rutile GeO2 [P42/mnm], interstitial K, with the pure elements as reservoirs; rev-vdW-DF2 with HSE06 band edges (remark: a lower state may be missing; not checked against measurements); E_form (E_F at midgap) 6.06 eV; energetically most favorable charge state, Fermi level halfway between VBM and CBM 1 e
gas-phase dissociative electron attachment e⁻ + Mg(EtCp)(OH) → Mg(OH) + EtCp⁻; CCSD(T)//ωB97X-D3(BJ) (remark: not checked against measurements); thermochemical threshold at 0 K 1.79 eV
unmodified GaN (101̄0) surface, ordered monolayer of the thiol C7H8S (R-SH → RS* + H*, R = benzyl, H* on a surface anion); r2SCAN+rVV10 on rev-vdW-DF2 geometries (remark: this kind of calculation missed its lab check); surface coverage that minimizes the energy per molecule (out of 2.43, 3.04 and 4.06) 2.43 molecules/nm²
α-aluminum(III) oxide [R3̄c, #167], La-vacancy pair (La_{Al}–V_{O}), charge +1, spin 1/2, about C1 symmetry, nucleus: O with 4 Al at 1.92 to 2.00 Å, 4.25 Å from the atom with the most spin; hybrid DFT (HSE06); smallest-magnitude principal value of the ¹⁷O hyperfine tensor -14.9 MHz; ¹⁷O principal hyperfine coupling constant (middle by magnitude) -15.0 MHz; largest-magnitude principal value of the ¹⁷O hyperfine tensor -23.5 MHz; core correction A_1c to the ¹⁷O Fermi-contact hyperfine coupling 1.77 MHz
bare Ag(111), Cl atom (bonded to 3 Ag of the surface) of the adsorbed product of the step MoO2Cl2 → MoO2Cl* + Cl*, coverage 0.87 per nm²; r2SCAN ΔSCF on r2SCAN+rVV10 geometries (remark: its lab check passed, but had no case like this; the product may have lower forms); binding energy of the Cl 2p3/2 photoemission line (zero at the Fermi level, calibrated using one measured line) 197.64 eV
clean TiN(100) slab, surface Ti atom (bonded to 5 N, and to F of the adsorbate; 0.1 Å below the adsorbate-free surface's top heavy atom) beside intact adsorbed CH3F, surface concentration Γ = 0.86 nm⁻²; r2SCAN ΔSCF on r2SCAN+rVV10 geometries (remark: its lab check passed, but had no case like this; its calibration, in a metal, may not carry over); binding energy of the Ti 2p3/2 photoemission line (zero at the Fermi level, calibrated using one measured line) 454.86 eV
the reactant complex of the gas-phase protolysis RuCl2(CO)3 + HCOOH → Ru(HCOO)Cl(CO)3 + HCl, singlet; PW6B95-D3(BJ)//ωB97X-D3(BJ) (remark: not checked against measurements); relative enthalpy at 298 K (vs. separated reactants) -127.9 kJ mol⁻¹
titanium carbosilicide [P6₃/mmc, #194], vacancy-mediated Ca diffusion, substituting for Si, as a complex with a vacant Si site; PBEsol on r2SCAN geometries (remark: the same calculation in r2SCAN missed its lab check; diffusion in real samples may be far faster); diffusion activation energy at the equilibrium vacancy concentration, bulk Si reference 3.54 eV